crystal	theory	HSE06 band gap [eV]	measured
zinc oxide	HSE06	2.53	band gap = 3.34 eV